Computed values

When Ta at the Ir Σ11 (113) symmetric tilt GB with [1$\bar{1}$0] tilt axis (fcc) (solute coverage of one atom per 0.86 nm²) is calculated with r2SCAN meta-GGA (remark: this method missed its lab check), the segregation energy from a substitutional site in bulk Ir (negative if bound) (most stable site) is -0.07 eV.